{"compound": "matlockite-type bismuth oxybromide", "experimental value": "smallest direct gap = 3.0 eV (293 K, optical absorption)", "method": "hybrid DFT (HSE06)", "calculated Eg^dir [eV]": 3.42}
{"compound": "Ba2CuFeS4", "space_group": "P-1", "method": "DFT (r2SCAN)", "total magnetic moment per atom [μB/atom]": 0.0}
{"compound": "YOs3B2", "space_group": "#191", "method": "DFT-PBE", "shear modulus [GPa]": 128, "elastic modulus [GPa]": 330}
{"compound": "RhTeI", "space_group": "#216", "method": "hybrid DFT (HSE06)", "calculated Eg^dir [eV]": 1.55, "calculated SOC-corrected band gap [eV]": 1.05}
{"compound": "Sc12Co4Ru3", "space_group": "#71", "method": "DFT (r2SCAN)", "atomic volume [Å^3/atom]": 19}
{"compound": "NaCu4S4", "space_group": "R-3m", "method": "DFT (r2SCAN)", "volumetric mass density [g cm⁻³]": 4.43, "energy of cohesion [eV per atom]": 3.63, "total density of states (TDOS) at EF [per eV per atom]": 0.251}
{"compound": "Ca2Ge", "space_group": "Pnma", "method": "r²SCAN+rVV10", "total magnetic moment per atom [μB/atom]": 0.0}
{"compound": "ZnMoO4", "space_group": "P63mc", "method": "DFT-PBE", "total magnetic moment per atom [μB/atom]": 0.0}